Computed values

| crystal | theory | result |
|---|---|---|
| Si hopping along Si³⁺-O-Si³⁺ at a Si(110)/SiO2 interface, model C (across 36: Si-O-Si 158°) at -4.0% strain | PET-MAD (a learned potential) | form. energy w.r.t. the atom in c-Si 4.30 eV; migration barrier 0.987 eV |
| Al hopping along Si²⁺-O-Si³⁺ at a rough Si(001)/SiO2 interface (across 31: Si-O-Si 172°) at +6.0% strain | PET-MAD (a learned potential) | energy difference for the hop (final minus initial) 1.29 eV; migration barrier 1.34 eV |
| As for Si in plane 3 (site 4, with 4 Si as neighbours) at a contact of amorphous Ti0.50Si0.50 on Si, sample 14 | r2SCAN | volume change on adding the dopant 4.54 Å3; residual ΔE after dopant removal 0.00042 eV; magnitude of the residual volume change after removing the dopant 0.12 Å3 |
| H3Si-NH2 bond activation by insertion of Al(NH2) | CCSD(T) at the basis limit | E_bind of the complex 24.31 kJ mol⁻¹; energy barrier of the insertion reaction 46.68 kJ mol⁻¹; product energy relative to separated reactants -137.63 kJ mol⁻¹ |